According to a mean-field microkinetic model on r2SCAN+rVV10//rev-vdW-DF2 (worse than guessing on published processes), thermal ALD of Ru on Ru(0001) using RuH2(PF3)4 and H2 (doses: 10 Pa for 2 s then 100 Pa for 10 s, with 5 s purges) (remark: this model missed its lab check; unlimited, CVD-like growth from an endless supply of gas) has a net Ru growth per cycle (100 °C) of 0.16 atoms/nm² and a net Ru growth per cycle (200 °C) of 0.15 atoms/nm².